DFT results

crystal & case & functional & remark & result \\
\hline
Al-substituted rutile TiO2 (16-f.u. supercell, 2 Al_Ti, 1 oxygen vacancy) & film orientation: (101), biaxial strain: +1%, space group: P1, configuration: lowest in energy found & DFT (PBEsol) & not checked against measurements; the rutile cell can't hold a distortion that may lower it; for one orientation of the dopants & total-energy difference (strained minus stress-free cell) 5.9 meV per formula unit; mean biaxial stress (negative if compressive) 3.0 GPa \\
rutile-phase TiO2 & film orientation: (001), biaxial strain: +2%, SG: I-4 & DFT (PBEsol) & not checked against measurements & total-energy difference (strained minus stress-free cell) 23.4 meV per formula unit; mean biaxial stress (negative if compressive) 5.6 GPa \\
perovskite SrTiO3 with 4 Ba for Sr in 8 formula units & one quasi-random cell, (001) film at +1% biaxial strain, space group Ama2 & DFT-LDA & not checked against measurements; for one orientation of the dopants & total-energy difference (strained minus stress-free cell) 8.8 meV per formula unit; mean biaxial stress (negative if compressive) 2.3 GPa \\
Ruddlesden-Popper Ba2ZrO4 & (001) film at +2% biaxial strain, space group P42/ncm & r2SCAN+rVV10 & not checked against measurements & total-energy difference (strained minus stress-free cell) 66.7 meV per formula unit; mean biaxial stress (negative if compressive) 4.3 GPa \\
Al-doped rutile TiO2 with 1 Al replacing Ti and 1 interstitial H per 8 formula units & most stable candidate in the search, (101) layer of P1 symmetry locked in plane to the SnO2 lattice & DFT-LDA & not checked against measurements; for one orientation of the dopants & total-energy difference (strained minus stress-free cell) 140.6 meV per formula unit; mean biaxial stress (negative if compressive) 12.3 GPa; in-plane lattice-mismatch strain via basal parameter a (negative if compressive) 4.09 %; in-plane strain imposed via lattice parameter c (positive = tensile) 9.56 % \\
TiO2 (rutile phase, 8-f.u. supercell, 1 Ti replaced with Si) & film orientation: (110), biaxial strain: -2%, SG: C2/m & r2SCAN+rVV10 & not checked against measurements; for one orientation of the dopants & total-energy difference (strained minus stress-free cell) 47.3 meV per formula unit; mean biaxial stress (negative if compressive) -12.8 GPa \\
rutile TiO2 & (100) film clamped to the lattice of RuO2, space group Pnn2 & DFT-LDA & not checked against measurements & total-energy difference (strained minus stress-free cell) 92.1 meV per formula unit; mean biaxial stress (negative if compressive) 6.3 GPa; in-plane lattice-mismatch strain via basal parameter a (negative if compressive) -2.67 %; in-plane strain imposed via lattice parameter c (positive = tensile) 5.42 % \\
rutile-phase TiO2 & (100) film strained 50% of the way to the lattice of WO2, space group Pnnm & r2SCAN+rVV10 & not checked against measurements; its symmetry isn't settled & total-energy difference (strained minus stress-free cell) 46.0 meV per formula unit; mean biaxial stress (negative if compressive) -4.5 GPa; in-plane lattice-mismatch strain via basal parameter a (negative if compressive) 3.31 %; in-plane strain imposed via lattice parameter c (positive = tensile) -3.03 % \\
perovskite modification of NaTaO3 & (001)-oriented film under -1% biaxial strain, Pnma phase & r2SCAN+rVV10 & not checked against measurements & total-energy difference (strained minus stress-free cell) 14.1 meV per formula unit; mean biaxial stress (negative if compressive) -3.3 GPa \\
Ruddlesden–Popper (RP) compound Sr5Ti4O13 & (001) film at +1% biaxial strain, space group Cmc21 & DFT (PBEsol) & not checked against measurements; its symmetry isn't settled & total-energy difference (strained minus stress-free cell) 39.3 meV per formula unit; mean biaxial stress (negative if compressive) 2.1 GPa \\
Zr-substituted perovskite SrTiO3 (1 Zr on Ti sites per 4 formula units) & P1 phase, (110) film, biaxial strain of +2% & r2SCAN+rVV10 & not checked against measurements; for one orientation of the dopants & total-energy difference (strained minus stress-free cell) 39.5 meV per formula unit; mean biaxial stress (negative if compressive) 5.2 GPa \\
perovskite modification of LaAlO3 & film orientation: (001), biaxial strain: +3%, space group: Imma, No. 74 & DFT (PBEsol) & not checked against measurements & total-energy difference (strained minus stress-free cell) 94.0 meV per formula unit; mean biaxial stress (negative if compressive) 9.2 GPa \\
Ruddlesden–Popper (RP) compound Sr2ZrO4 & film orientation: (001), biaxial strain: +2%, SG: P42/ncm & DFT-LDA & not checked against measurements & total-energy difference (strained minus stress-free cell) 58.5 meV per formula unit; mean biaxial stress (negative if compressive) 4.4 GPa \\
MgO in the rock-salt structure & film orientation: (001), biaxial strain: +2%, SG: I4/mmm & DFT-LDA & not checked against measurements & total-energy difference (strained minus stress-free cell) 15.5 meV per formula unit; mean biaxial stress (negative if compressive) 6.6 GPa \\
rutile TiO2 with 2 Al for Ti and 1 O vacancy in 8 formula units & lowest arrangement found, (100) film at +2% biaxial strain, space group P1 & DFT (PBEsol) & not checked against measurements & total-energy difference (strained minus stress-free cell) 21.1 meV per formula unit; mean biaxial stress (negative if compressive) 5.5 GPa \\
perovskite modification of LaLuO3 & film orientation: (001), biaxial strain: +1%, SG: P21/m & DFT-LDA & not checked against measurements & total-energy difference (strained minus stress-free cell) 12.2 meV per formula unit; mean biaxial stress (negative if compressive) 2.8 GPa \\